First-principles data

tetragonal Pt₅AgSi [P4/mmm, No. 123] by DFT (r2SCAN) (remark: not checked against measurements) -> electron-phonon coupling parameter 0.433, electron–phonon transport coupling parameter λtr for current along a 0.415, transport EPC constant λtr (c axis) 0.446, ω_log 10.7 meV
initially bare Cu(110), after adsorbing 5.6 I per nm², 0.72 nm² cell by r²SCAN+rVV10 -> initial mean Bader charge of surface Cu later bonded to 2 added I 0.00 e, mean Bader charge of surface Cu bonded to 2 added I, after modification 0.14 e, mean Cu–Cu back-bond length before modification, for back bonds that stay intact, surface Cu bonded to 2 of the added I 2.474 angstrom, average length of the unbroken Cu–Cu back bonds after surface modification, for surface Cu atoms with 2 added I attached 2.513 angstrom
α-quartz silicon(IV) oxide [P3₂21, No. 154], phosphorus-for-silicon substitution neighboring a hydrogen interstitial, charge -1, spin 1/2, about C1 symmetry, nucleus: O with 1 Si at 1.59 Å and 1 P at 1.73 Å, 1.73 Å from the atom with the most spin by hybrid DFT (HSE06) (remark: this charge is never the stable one) -> ¹⁷O A-tensor eigenvalue of smallest magnitude -20.4 MHz, ¹⁷O principal hyperfine coupling constant (middle by magnitude) -20.6 MHz, largest-magnitude principal value of the ¹⁷O hyperfine tensor -64.9 MHz, core correction A1c to the ¹⁷O Fermi-contact hyperfine coupling 11.5 MHz
diffusion of the Co self-interstitial in bulk fluorite CoSi2 by DFT (PBEsol) (remark: not checked against measurements) -> migration energy 2.58 eV